DFT results

When ScNbSe4 in P2/c, No. 13 is calculated with LAK (remark: doubtful: it includes the strain energy of another functional's geometry), the E_form is -1.1 eV atom⁻¹.
When Li2Ag2TiS4 in C222 is calculated with r2SCAN+rVV10 (remark: doubtful: it includes the strain energy of another functional's geometry), the E_form is -0.9 eV atom⁻¹.
When NaNiCl3 in R-3 is calculated with r2SCAN, the E_form is -1.4 eV atom⁻¹.
When Rb2BeCdAs2 in P-4m2, No. 115 is calculated with PBEsol, the E_form is -0.3 eV atom⁻¹.
We ran HSE06 on MoPt3 in Pmmm, No. 47 and found that its E_form is -0.3 eV atom⁻¹.
When ordered InGaS2.5Se0.5 in C2, No. 5 is calculated with LAK (remark: doubtful: it includes the strain energy of another functional's geometry), the E_form is -0.7 eV atom⁻¹.
We ran LDA on AgPS3 in Immm (remark: doubtful: it relaxed to a cell whose proportions differ from the given one's by over 8%) and found that its E_form is 0.0 eV atom⁻¹.
We ran HSE06 on CrIr2 in C2/m, No. 12 and found that its E_form is -0.1 eV atom⁻¹.